Simulation summary

We ran B3LYP-D4/C-PCM on the aqueous cleavage of the Si-O bond of Si(OSiH3)(OH)2-OH (a cluster model of SiO2) by F⁻ (3 further explicit waters, etchant at 1 mol/L, associative path) (remark: this method missed its lab check) and found that its ΔG at 25 °C from the lower to the upper of the two points defining the ωB97M-V barrier is 88.0 kJ mol⁻¹. When an excess Sc atom in non-crystalline InGaZnO4 (charge state +3, averaged over cells) is calculated with r2SCAN meta-GGA (remark: a learned potential made the glass), the QTAIM charge of Sc at the transition state of migration is 2.09 e, the total magnetic moment at the transition state of migration is 0 μB, the NN distance of Sc (migration transition state, TS) is 1.97 Å and the strain energy of the glass at the transition state of migration is 8.52 eV. When Si3Ge:In (P-4m2, 12.5% of Ge sites, [In] = 1.5×10²¹ cm⁻³) (ordered alloy, periodic dopants in charge state q = 0, undoped lattice parameters from r2SCAN, w/o SOC) is calculated with TASK on r2SCAN geometries (remark: not checked against measurements), the depth of the Fermi level below the VBM (pristine host, same hole density, compensating jellium) is 0.478 eV. We ran transition-state theory on r2SCAN-D4//PBE0-D3(BJ) on the gas-phase reaction CoCl2 + H2 → CoHCl + HCl (remark: not checked against measurements; the saddle lies below the separated products; oxidative addition wasn't searched) and found that its log10(k_obs/s⁻¹) under pseudo-first-order conditions, 100 Pa co-reactant, 200 °C is -9.5, its log10(k_obs/s⁻¹) under pseudo-first-order conditions, 100 Pa co-reactant, 300 °C is -6.6 and its log10(k_obs/s⁻¹) under pseudo-first-order conditions, 100 Pa co-reactant, 400 °C is -4.8. We ran TASK on r2SCAN geometries on the coherent (111) twin boundary in cubic AlSb (space group F-43m, No. 216) (rotational twin, ε_xx = ε_yy = +2% (x, y in the twin plane), one twin every 36 Å) (remark: not checked against measurements; a shift away from the gap comes only from the repetition) and found that its calculated bandgap narrowing is 0.060 eV, its valence-band offset relative to the perfect crystal (positive when the edge is higher) is -0.002 eV and its ΔE_c relative to the perfect crystal (positive = higher in energy) is -0.062 eV. When the reaction O-[C3H9Si]* + WF6 → O-WF5* + [C3H9Si]F at a full inhibitor layer of (dimethylamino)trimethylsilane (bound by SiMe3(NMe2) + H* → SiC3H9* + C2H7N; 2.8 per nm²), less one molecule per cell, on OH-terminated amorphous SiO2 (4.1 OH nm⁻²) (1.45 nm² surface unit cell, gas-phase pressure of 10 Pa) is calculated with transition-state theory on optB88-vdW//r2SCAN+rVV10 (remark: not checked against measurements; one patch of a glass that a learned potential made; the slab has a lower form; with estimated vibrations), the lg(k/s⁻¹) for the reaction starting from the adsorbed state, 400 °C is -3.0. We ran rev-vdW-DF2 on Ru(cyclo[CH2CHCHCHCHCH]) adsorbed on Ru(0001) and found that its shortest bond from adsorbate Ru to surface Ru is 2.27 Å, its minimum bond length from adsorbed-species carbon to surface ruthenium is 2.19 Å, its longest C–C bond in the adsorbed species is 1.53 Å and its max. Ru-C bond length (adsorbate) is 2.27 Å. We ran PBE0-D3(BJ)//ωB97X-D3(BJ) on electron-induced dipolar dissociation (DD) of an isolated Ca(O2CH) molecule into Ca⁺ and [O2CH]⁻ (remark: not checked against measurements) and found that its thermodynamic energy threshold E_thr at 0 K is 7.35 eV. We ran r2SCAN+rVV10 on one copper atom on free-standing monolayer 1H-MoSe2 with oxygen in place of one selenium of the upper face (activated state for permeation through the membrane) (remark: the path crosses beside the opening) and found that its signed height from the midplane of the layer, positive above is -0.04 Å, its Cu Bader charge is 0.16 e, its Cu magnetic moment (Hirshfeld) is 0.12 μB, its net spin moment is 1 μB, its minimum Cu–Mo separation is 2.30 Å and its minimum Cu–Se separation is 2.48 Å. We ran LC-ωPBE on a Si dangling bond (backed by three Si, a centre of the Pb family) near the interface of SiO2/Si(001) (model 2) (1.1 Å into the Si from interface 1, total charge 0, reaction: Si• + H2 → Si-H + H) (remark: one path at one site in one model; the released atom ends up bonded, not free; the same calculation in HSE06 missed its lab check) and found that its E_IS relative to neutral DB + H2(g) is 0.19 eV, its apparent activation energy relative to the separated neutral dangling bond and gas-phase H2 is 1.39 eV and its reaction energy from isolated reactants to isolated products is 1.04 eV. When HfCl4 adsorbed on a full inhibitor layer of (dimethylamino)dimethyl(octyl)silane (bound by SiMe2(nOct)(NMe2) → SiC11H26N* + CH3*; 1.3 per nm²) on clean W(110) (1.48 nm² surface unit cell, gas-phase pressure of 10 Pa) is calculated with transition-state theory on r2SCAN+rVV10 (remark: not checked against measurements; it binds more strongly between the inhibitors; rates may be too high at low temperature; with estimated vibrations), the log10 of the equilibrium fractional coverage by the intact molecule at 250 °C, ignoring reactions is -8.3. We ran r2SCAN meta-GGA on H interstitial near the amorphous Al2O3/amorphous InGa3Zn2O8 interface (site in a-InGa3Zn2O8 at 0.6 Å from interface no. 1, bound to 1 O in the +1 state and to 1 Ga plus 1 Zn in the -1 state, Fermi energy at the a-InGa3Zn2O8 valence band edge, vs. H2 molecules) (remark: one site in one model; not checked against measurements) and found that its formation energy, charge state +1 is -2.83 eV. When interstitial C in β-Ga2O3 (space group C2/m) (net spin 0 μB at charge +4 and 1 μB at charge +3) is calculated with HSE06 hybrid DFT (remark: one charge is never the lowest (negative U); the host also self-traps holes; such energies were too low in their lab check), the E_em for hole capture at q = +3 (vertical, if radiative) is 0.45 eV. When an O vacancy in amorphous In-Ga-Zn oxide (In:Ga:Zn = 2:1:2) (mean over samples) is calculated with HISS + transition-state theory with r2SCAN prefactors (remark: a learned potential made the glass; not checked against measurements), the log10 of the defect diffusion coefficient in cm²/s for charge state +2 at 100 °C is -22.8, the log10 of the defect diffusion coefficient in cm²/s for charge state +2 at 200 °C is -18.3, the log10 of the defect diffusion coefficient in cm²/s for charge state +2 at 300 °C is -15.3 and the log10 of the defect diffusion coefficient in cm²/s for charge state +2 at 400 °C is -13.2. We ran HSE06 ΔSCF on r2SCAN geometries on S on Si's site next to S on Si's site in diamond cubic Si (space group Fd-3m) (charge +2, atom: S with 3 Si at 2.29 Å, part of the defect) (remark: such values missed their lab check, which had only other elements; one k-point can split like atoms by about 0.3 eV; less sure, as charge may have moved towards the hole) and found that its S 2p XPS chemical shift vs. S on the Si site (q = 0) is 0.67 eV. We ran PBEsol (partly with r2SCAN force constants) + T-matrix and Boltzmann transport on Si_i in cubic BAs ([defect] = 1×10²⁰ cm⁻³, q = +2, ignoring scattering from mobile carriers) (remark: the same calculation in r2SCAN missed its lab check on dopants that give free carriers; from a small supercell, whose images affect the defect strongly) and found that its lattice thermal conductivity κ_L at 300 K with the defect modeled as a massless force-constant perturbation is 140 W m-1 K-1. We ran r2SCAN+rVV10//rev-vdW-DF2 on adsorbed CH3NCH2 on Sc–Si-terminated ScSi(010) (lattice constants ordered c < a < b) (remark: the same calculation in rev-vdW-DF2 missed its lab check; the program warned about an electronic state) and found that its energy of adsorption (negative = exothermic) is -1.85 eV and its energy of formation from CH4(g), NH3(g) and H2(g) is 1.64 eV. When the vacancy-mediated Ni self-diffusion jump in orthorhombic Ni5Al3 (space group Cmmm, No. 65) (Ni(2a) → Ni(4e) jump, distance 2.47 Å, fractional displacement (0.25, 0.25, 0), cell with a < b) is calculated with r2SCAN + a wind-force scattering model (remark: this method missed its lab check; its sign is often wrong in transition metals), the electron-wind coefficient K = Z*_wind ρ for current along the jump (negative for a push along the electron flow) is -212 μΩ cm, the product of wind effective charge and resistivity, K = ρZ*_wind, current along the a axis (negative if the atom is pushed with the electrons) is -263 μΩ cm and the K (= Z*_w·ρ, I ∥ b, negative along the electron flow) is -172 μΩ cm. When the gas-phase formation of Cu(HCOO) and HI from CuI and HCOOH by protonolysis is calculated with ωB97M-V//ωB97X-D3(BJ) (remark: this method missed its lab check on transition metals' reaction enthalpies), the ΔH of reaction at 298 K is 82.7 kJ mol⁻¹, the molar Gibbs energy change on reaction at 100 °C and a pressure of 1 bar is 86.5 kJ mol⁻¹, the molar Gibbs energy change on reaction at 200 °C and a pressure of 1 bar is 87.3 kJ mol⁻¹, the molar Gibbs energy change on reaction at 300 °C and a pressure of 1 bar is 88.0 kJ mol⁻¹ and the molar Gibbs energy change on reaction at 400 °C and a pressure of 1 bar is 88.6 kJ mol⁻¹. When rutile TiO2 with 1 Al for Ti and 1 interstitial H in 8 formula units (lowest arrangement found, stress-free, space group P1) is calculated with DFT (PBEsol) (remark: not checked against measurements), the lowest Γ-point optical phonon frequency (25-atom cell, no LO-TO splitting) is 68 cm-1 and the highest long-wavelength optical phonon frequency (25-atom cell, no longitudinal-transverse splitting) is 3246 cm-1. When an H atom (neighbours Ga at 1.67 Å (which has 4 O), Zn at 1.74 Å (4 O); nearest O at 2.39 and 2.41 Å) at interstitial H (charge -1; as H on metal; nearest metals Ga at 1.7 Å, Zn at 1.7 Å, Ga at 2.5 Å, Zn at 2.7 Å and Ga at 3.0 Å) in amorphous InGaZnO_x (In/Ga/Zn molar ratio 1/2/1) is calculated with LAK on r2SCAN geometries (remark: such values missed their lab check, which had only other elements; a learned potential made the glass; usually not the lowest form at this charge; includes a lasting rearrangement of the glass), the ²H quadrupole coupling C_Q (eQV_zz/h) is 0.053 MHz and the electric field gradient asymmetry parameter is 0.57. We ran rev-vdW-DF2 on sulfur adatom on the clean RuAl (110) surface (1.00/nm² coverage) and found that its min. d(S–Ru), adsorbate S to surface Ru is 2.29 Å. When the gas-phase ligand exchange Al(N(CH3)2)3 + Al(CH3)3 → Al(N(CH3)2)2(CH3) + Al(N(CH3)2)(CH3)2 is calculated with PBE0-D3(BJ)//ωB97X-D3(BJ) (remark: not checked against measurements), the ΔH of reaction at 298 K is -18.5 kJ mol⁻¹. When the reaction Ti(CH3)2Cp2* + H* → Ti(CH3)2(Cp)* + CpH* on Si-terminated C54-TiSi2(111) is calculated with harmonic transition-state theory on rev-vdW-DF2 (remark: this method missed its lab check on barriers; only an estimate, as no saddle converged), the 200 °C forward rate constant per site at unit coverages, log10(k/s⁻¹) is -7.4, the 300 °C forward rate constant per site at unit coverages, log10(k/s⁻¹) is -3.8, the 400 °C forward rate constant per site at unit coverages, log10(k/s⁻¹) is -1.2 and the log10 of the site-normalized backward rate constant in s⁻¹ at unit coverages, 300 °C is -1.7. When the gas-phase dissociative ionization e⁻ + ZnH(NMe2) → ZnH⁺ + NMe2 + 2 e⁻ is calculated with PBE0-D3(BJ)//ωB97X-D3(BJ) (remark: not checked against measurements), the thermodynamic energy threshold E_thr at 0 K is 10.73 eV. We ran optB88-vdW//rev-vdW-DF2 on SiF-covered Si-terminated tetragonal WSi2(112) (1.24 nm² of surface per periodic cell) (remark: not checked against measurements; the surface itself rearranges; lies above a mixture of thinner and denser layers in rev-vdW-DF2) and found that its ΔE_f per adsorbate at θ = 3.2 nm⁻² (ref. HF(g), SiH4(g), H2(g)) is -1.33 eV. We ran r2SCAN ΔSCF on r2SCAN+rVV10 geometries on a Cl atom (in Cl2Hf; bonded to Hf, and to Zn of the surface; one of 2 alike) of the adsorbed product of the step HfCl3* → HfCl2* + Cl* (earlier: HfCl4 dissociates at its bond to Cl) on bare wurtzite ZnO(10-10) (coverage 0.75 per nm²) (remark: its lab check passed, but had no case like this; the product may have lower forms) and found that its E_B(Cl 2p3/2) (adsorbate-free surface E_vac = 0, calibrated to one experimental line) is 204.09 eV. We ran harmonic transition-state theory on optB88-vdW//rev-vdW-DF2 on the bond scission of adsorbed CH3CHCH2 that gives CH2CHCH2* and H* on nickel (111) (remark: the same calculation in rev-vdW-DF2 missed its lab check on barriers) and found that its log10 k_fwd (s⁻¹) at 200 °C is 8.5, its log10 k_fwd (s⁻¹) at 300 °C is 9.3, its log10 k_fwd (s⁻¹) at 400 °C is 9.9, its log10 of the site-normalized backward rate constant in s⁻¹ at unit coverages, 300 °C is 7.4 and its reactive sticking coefficient at 300 °C (log10) is 0.0. When hexagonal MgAu2Ga (space group P63/mmc, No. 194) (after r2SCAN structural relaxation) is calculated with r2SCAN with spin–orbit coupling, the a-axis ρ₀λ figure of merit in the constant-mean-free-path approximation is 11.9 ×10⁻¹⁶ Ω m², the ρλ along the c axis at constant λ is 27.6 ×10⁻¹⁶ Ω m² and the ρ_0λ from the directionally averaged conductivity in the constant-mean-free-path approximation is 14.7 ×10⁻¹⁶ Ω m². We ran PBE0-D3(BJ)/SMD//B3LYP-D4 on the aqueous cleavage of the Si-C bond of Si(OH)F2-CH3 (a cluster model of a low-k organosilicate) by F⁻ (3 further explicit waters, etchant at 1 mol/L, associative path) (remark: this method missed its lab check) and found that its Gibbs free energy of association of the separated reactants into the reactant complex at 25 °C is 18.3 kJ mol⁻¹, its activation free energy from the separated reactants to the first transition state (Si–F bond formation) at 25 °C is 30.8 kJ mol⁻¹, its ΔG_IM relative to the sum of the isolated reactants (adduct intermediate, T = 25 °C) is 19.7 kJ mol⁻¹, its Gibbs energy of the second transition state relative to the separated reactants (Si-O forms, Si-C breaks and H transfer, 25 °C) is 153.3 kJ/mol and its product-complex free energy at 25 °C, referenced to the free reactants is -77.4 kJ mol⁻¹. When Hf-doped SrTiO3 perovskite (1 Hf replacing Ti per 4 f.u.) (biaxially strained (001) film, ε = -2%, space group P4) is calculated with r2SCAN+rVV10 (remark: not checked against measurements; for one orientation of the dopants), the mean Sr–X distance (X = bonded atom) is 2.709 Å, the minimum first-shell bond length R_min of Sr is 2.544 Å, the effective coordination number of Sr is 10.5, the maximum strontium offset with respect to its site in the ideal structure is 0.12 Å, the mean Hf–X distance (X = bonded atom) is 2.049 Å and the minimum first-shell bond length R_min of Hf is 2.038 Å. We ran r2SCAN on HSE06 geometries on C_O in rutile SnO2 (charge -1, spin 1/2, about C2v symmetry, nucleus: O with 3 Sn at 1.99 to 2.12 Å, 2.72 Å from the atom with the most spin) and found that its ¹⁷O C_Q is 5.55 MHz and its ∫(ρ↑ − ρ↓) dV over the atom's Voronoi cell is 0.002 electrons.